DFT results

r²SCAN+D3(BJ) gives Pd10Sn2Te3Se (space group Amm2) a ρ of 9.487 g cm⁻³, a mean nearest-neighbor separation of 2.640 Å, an a-axis length of 5.660 Å, a b of 5.660 Å, a unit-cell parameter c of 19.27 Å and an average distance from Te to its 4 nearest neighbors of 2.640 Å.
hybrid DFT (HSE06) gives BiLaO<sub>2</sub>Te (space group P2<sub>1</sub>/m) a ρ of 7.290 g cm⁻³, a mean nearest-neighbor separation of 2.488 Å, an a-axis length of 7.251 Å, a b of 4.153 Å, a unit-cell parameter c of 8.066 Å and a cell angle beta (conventional cell) of 107.9 degrees.
DFT (PBEsol) predicts that CrPd<sub>2</sub>Ru<sub>6</sub> (space group Immm) has a ρ of 12.01 g cm⁻³, a mean nearest-neighbor separation of 2.589 Å, an a-axis length of 3.769 Å, a b of 7.983 Å, a unit-cell parameter c of 8.008 Å and an average distance from Ru to its 12 nearest neighbors of 2.665 Å.
hybrid DFT (HSE06) gives BaSr2Pb2Nb4O15 (space group P3m1) a ρ of 6.811 g cm⁻³, a mean nearest-neighbor separation of 2.048 Å, an a-axis length of 5.695 Å, a unit-cell parameter c of 11.62 Å, an average distance from Ba to its 12 nearest neighbors of 2.911 Å and an average distance from Sr to its 12 nearest neighbors of 2.826 Å.
DFT (PBEsol) gives Ga<sub>12</sub>S<sub>2</sub>Sb<sub>6</sub>Sn<sub>3</sub>Te (space group Fmm2) a ρ of 5.330 g cm⁻³, a mean nearest-neighbor separation of 2.558 Å, an a-axis length of 8.546 Å, a b of 25.58 Å, a unit-cell parameter c of 12.06 Å and an average distance from Te to its 4 nearest neighbors of 2.780 Å.
DFT (r2SCAN) gives AlIn<sub>2</sub>PdRh<sub>2</sub>Zr<sub>3</sub> (space group Amm2) a ρ of 8.401 g cm⁻³, a mean nearest-neighbor separation of 2.672 Å, an a-axis length of 3.434 Å, a b of 13.07 Å, a unit-cell parameter c of 7.421 Å and an average distance from Al to its 4 nearest neighbors of 2.587 Å.
DFT (r2SCAN) predicts that Al<sub>4</sub>As<sub>3</sub>ScSe<sub>3</sub> (space group Pmm2) has a ρ of 3.658 g cm⁻³, a mean nearest-neighbor separation of 2.420 Å, an a-axis length of 3.975 Å, a b of 12.11 Å, a unit-cell parameter c of 5.794 Å and an average distance from Al to its 4 nearest neighbors of 2.438 Å.
DFT (r2SCAN) gives RhPt2Cu4Ni (space group I4/mmm) a ρ of 13.14 g cm⁻³, a mean nearest-neighbor separation of 2.604 Å, an a-axis length of 5.314 Å, a unit-cell parameter c of 7.212 Å, an average distance from Cu to its 12 nearest neighbors of 2.622 Å and an average distance from Ni to its 12 nearest neighbors of 2.622 Å.
DFT (r2SCAN) gives Al<sub>5</sub>InSb<sub>6</sub> (space group P31m) a ρ of 4.464 g cm⁻³, a mean nearest-neighbor separation of 2.687 Å, an a-axis length of 7.618 Å, a unit-cell parameter c of 7.255 Å, an average distance from In to its 4 nearest neighbors of 2.824 Å and an average distance from Al to its 4 nearest neighbors of 2.680 Å.
hybrid DFT (HSE06) gives ordered Mg<sub>0.5</sub>Cd<sub>0.5</sub>S (space group P-4m2) a ρ of 3.469 g cm⁻³, a mean nearest-neighbor separation of 2.478 Å, an average distance from Cd to its 4 nearest neighbors of 2.543 Å and an average distance from Mg to its 4 nearest neighbors of 2.457 Å.
r²SCAN+D3(BJ) gives ordered NbTe<sub>0.25</sub>S<sub>1.75</sub> (space group P3m1) a ρ of 4.912 g cm⁻³, a mean nearest-neighbor separation of 2.494 Å, an a-axis length of 6.799 Å, a unit-cell parameter c of 6.110 Å, an average distance from Te to its 3 nearest neighbors of 2.790 Å and an average distance from S to its 3 nearest neighbors of 2.472 Å.
DFT (r2SCAN) predicts that NiPtSi<sub>2</sub> (space group Pmn2<sub>1</sub>) has a ρ of 9.470 g cm⁻³, a mean nearest-neighbor separation of 2.347 Å, an a-axis length of 3.484 Å, a b of 5.367 Å, a unit-cell parameter c of 5.814 Å and an average distance from Ni to its 10 nearest neighbors of 2.581 Å.
DFT (PBEsol) predicts that AgCu<sub>4</sub>Hf<sub>4</sub>Pd<sub>3</sub> (space group I4mm) has a ρ of 12.23 g cm⁻³, a mean nearest-neighbor separation of 2.723 Å, an a-axis length of 4.749 Å, a unit-cell parameter c of 16.80 Å, an average distance from Pd to its 10 nearest neighbors of 2.776 Å and an average distance from Ag to its 10 nearest neighbors of 2.794 Å.
DFT (r2SCAN) gives ordered MoTa<sub>1.5</sub>Nb<sub>0.5</sub>AlC<sub>3</sub> (space group Pm) a ρ of 9.732 g cm⁻³, a mean nearest-neighbor separation of 2.129 Å, an a-axis length of 5.372 Å, a b of 3.101 Å, a unit-cell parameter c of 9.930 Å and a cell angle beta (conventional cell) of 100.4 degrees.
hybrid DFT (HSE06) gives CsKV2N4 (space group I-4m2) a ρ of 3.940 g cm⁻³, a mean nearest-neighbor separation of 2.187 Å, an average distance from Cs to its 20 nearest neighbors of 3.470 Å and an average distance from K to its 20 nearest neighbors of 3.470 Å.
hybrid DFT (HSE06) predicts that ordered MgGa<sub>0.5</sub>In<sub>1.5</sub>O<sub>4</sub> (space group R3m) has a ρ of 5.832 g cm⁻³, a mean nearest-neighbor separation of 1.998 Å, an a-axis length of 6.240 Å, a unit-cell parameter c of 14.97 Å and an average distance from In to its 6 nearest neighbors of 2.169 Å.
DFT (r2SCAN) predicts that BiIn<sub>4</sub>Sb<sub>3</sub>Sn<sub>4</sub> (space group P-43m) has a ρ of 6.400 g cm⁻³, a mean nearest-neighbor separation of 3.144 Å, an a-axis length of 7.314 Å, an average distance from Bi to its 4 nearest neighbors of 3.239 Å and an average distance from Sb to its 4 nearest neighbors of 3.144 Å.
DFT (PBEsol) predicts that Co<sub>2</sub>Hf<sub>2</sub>InIr<sub>2</sub>Zn (space group P-4m2) has a ρ of 14.36 g cm⁻³, a mean nearest-neighbor separation of 2.677 Å, an average distance from In to its 8 nearest neighbors of 2.722 Å and an average distance from Zn to its 8 nearest neighbors of 2.664 Å.
DFT (r2SCAN) predicts that Mg3Hf2ZrN6 (space group C2/m) has a ρ of 7.458 g cm⁻³, a mean nearest-neighbor separation of 2.215 Å, an a-axis length of 5.518 Å, a b of 9.558 Å, a unit-cell parameter c of 5.430 Å and a cell angle beta (conventional cell) of 109.8 degrees.
DFT (r2SCAN) gives ordered Sn<sub>2</sub>Ge<sub>0.5</sub>Si<sub>0.5</sub>C (space group Pm) a ρ of 5.534 g cm⁻³, a mean nearest-neighbor separation of 2.138 Å, an a-axis length of 6.448 Å, a b of 3.933 Å, a unit-cell parameter c of 7.095 Å and a cell angle beta (conventional cell) of 90.82 degrees.
DFT (PBEsol) gives Co<sub>2</sub>FeMn<sub>8</sub>Pt (space group Pm) (remark: doubtful) a ρ of 10.13 g cm⁻³, a mean nearest-neighbor separation of 2.431 Å, an a-axis length of 4.327 Å, a b of 5.012 Å, a unit-cell parameter c of 6.110 Å and a cell angle beta (conventional cell) of 90.54 degrees.
DFT (r2SCAN) predicts that ordered V<sub>3</sub>As<sub>0.75</sub>P<sub>0.25</sub> (space group Fm-3) has a ρ of 7.003 g cm⁻³, a mean nearest-neighbor separation of 2.390 Å, an a-axis length of 9.369 Å, an average distance from P to its 12 nearest neighbors of 2.585 Å and an average distance from As to its 12 nearest neighbors of 2.630 Å.
DFT (r2SCAN) predicts that BaSrIn2I6 (space group R3) has a ρ of 4.051 g cm⁻³, a mean nearest-neighbor separation of 3.349 Å, an a-axis length of 8.751 Å, a unit-cell parameter c of 22.54 Å and an average distance from In to its 6 nearest neighbors of 3.506 Å.
hybrid DFT (HSE06) predicts that YTaN2O (space group Pmc21) has a ρ of 8.045 g cm⁻³, a mean nearest-neighbor separation of 2.022 Å, an a-axis length of 3.656 Å, a b of 6.135 Å, a unit-cell parameter c of 5.777 Å and an average distance from Ta to its 5 nearest neighbors of 1.997 Å.
DFT (r2SCAN) predicts that ordered NiZr<sub>0.625</sub>Ti<sub>0.375</sub> (space group I4/mmm) has a ρ of 7.306 g cm⁻³, a mean nearest-neighbor separation of 2.638 Å, an a-axis length of 6.309 Å, a unit-cell parameter c of 12.21 Å, an average distance from Ti to its 8 nearest neighbors of 2.725 Å and an average distance from Zr to its 8 nearest neighbors of 2.704 Å.
DFT (r2SCAN) predicts that Pb<sub>2</sub>Pd<sub>9</sub>Sn (space group P-3m1) has a ρ of 12.38 g cm⁻³, a mean nearest-neighbor separation of 2.840 Å, an a-axis length of 5.734 Å, a unit-cell parameter c of 7.024 Å, an average distance from Sn to its 12 nearest neighbors of 2.848 Å and an average distance from Pb to its 12 nearest neighbors of 2.877 Å.
DFT (r2SCAN) gives B<sub>3</sub>PTa<sub>8</sub> (space group P422) a ρ of 14.85 g cm⁻³, a mean nearest-neighbor separation of 2.446 Å, an a-axis length of 5.859 Å, a unit-cell parameter c of 4.922 Å, an average distance from B to its 10 nearest neighbors of 2.480 Å and an average distance from P to its 10 nearest neighbors of 2.549 Å.
DFT (r2SCAN) gives Al<sub>2</sub>Ba<sub>3</sub>O<sub>9</sub>Ti (space group P-3m1) a ρ of 5.944 g cm⁻³, a mean nearest-neighbor separation of 2.127 Å, an a-axis length of 5.572 Å, a unit-cell parameter c of 6.834 Å and an average distance from Ba to its 12 nearest neighbors of 2.787 Å.
DFT (PBEsol) gives ordered BaSi<sub>0.5</sub>Ge<sub>1.5</sub> (space group Imm2) a ρ of 5.368 g cm⁻³, a mean nearest-neighbor separation of 2.813 Å, an a-axis length of 4.303 Å, a b of 9.628 Å, a unit-cell parameter c of 7.775 Å and an average distance from Si to its 3 nearest neighbors of 2.481 Å.
DFT (r2SCAN) predicts that ordered Cd<sub>0.5</sub>Mg<sub>0.375</sub>Zn<sub>0.125</sub>O (space group P1) has a ρ of 5.340 g cm⁻³, a mean nearest-neighbor separation of 2.024 Å, an a-axis length of 5.866 Å, a b of 6.732 Å, a unit-cell parameter c of 6.854 Å and an average distance from Zn to its 4 nearest neighbors of 1.990 Å.
DFT (r2SCAN) predicts that Cu2ZnGeTeSe3 (space group Cm) has a ρ of 5.662 g cm⁻³, a mean nearest-neighbor separation of 2.430 Å, an a-axis length of 8.087 Å, a b of 8.019 Å, a unit-cell parameter c of 6.962 Å and a cell angle beta (conventional cell) of 125.1 degrees.
DFT (r2SCAN) predicts that ordered Cs<sub>0.5</sub>Rb<sub>1.5</sub>NiBi<sub>2</sub> (space group Amm2) has a ρ of 6.036 g cm⁻³, a mean nearest-neighbor separation of 2.995 Å, an a-axis length of 6.612 Å, a b of 7.706 Å, a unit-cell parameter c of 14.50 Å and an average distance from Cs to its 2 nearest neighbors of 3.901 Å.